DFT results

formula; space group; method; remark; result
Na(H3PO4)(HSO4); P21; r²SCAN+rVV10 and r²SCAN; signs depend on the cell's orientation; "piezoelectric strain coefficient d14 -3.4 pC/N; piezoelectric strain coefficient d16 10.2 pC/N; piezoelectric strain coefficient d21 1.8 pC/N; piezoelectric strain coefficient d22 14.3 pC/N; piezoelectric strain coefficient d23 -8.1 pC/N; piezoelectric strain coefficient d25 -2.2 pC/N"
C16H8O10V2; I4122; r²SCAN+rVV10 and HSE06; signs depend on the cell's orientation; piezoelectric strain coefficient d14 -1.8 pC/N
Ni2GaS3; Cc; r²SCAN+U and PBEsol+U; signs depend on the cell's orientation; "piezoelectric strain coefficient d11 -7.1 pC/N; piezoelectric strain coefficient d12 2.8 pC/N; piezoelectric strain coefficient d13 5.2 pC/N; piezoelectric strain coefficient d15 7.9 pC/N; piezoelectric strain coefficient d24 0.3 pC/N; piezoelectric strain coefficient d26 11.3 pC/N"
gamma-Cu3SbS3; -; r²SCAN; signs depend on the cell's orientation; "piezoelectric strain coefficient d14 8.3 pC/N; piezoelectric strain coefficient d25 6.1 pC/N; piezoelectric strain coefficient d36 11.3 pC/N"
GeVMoO6; Pc; r²SCAN+U and HSE06; signs depend on the cell's orientation; "piezoelectric strain coefficient d31 0.8 pC/N; piezoelectric strain coefficient d32 1.1 pC/N; piezoelectric strain coefficient d33 -1.1 pC/N; piezoelectric strain coefficient d35 -0.9 pC/N"
SrTiIrO6; P312; r²SCAN and HSE06; signs depend on the cell's orientation; "piezoelectric strain coefficient d14 1.4 pC/N; piezoelectric strain coefficient d22 5.4 pC/N"
Lu2Ti2O7; P21; r²SCAN; signs depend on the cell's orientation; "piezoelectric strain coefficient d14 0.7 pC/N; piezoelectric strain coefficient d16 -1.3 pC/N; piezoelectric strain coefficient d21 1.8 pC/N; piezoelectric strain coefficient d22 -4.4 pC/N; piezoelectric strain coefficient d23 -0.7 pC/N; piezoelectric strain coefficient d25 0.4 pC/N"
BaCaZnBi2; Cmc21; r²SCAN+rVV10 and r²SCAN; signs depend on the cell's orientation; "piezoelectric strain coefficient d15 5.4 pC/N; piezoelectric strain coefficient d24 18.0 pC/N; piezoelectric strain coefficient d31 5.0 pC/N; piezoelectric strain coefficient d32 9.1 pC/N; piezoelectric strain coefficient d33 -16.6 pC/N"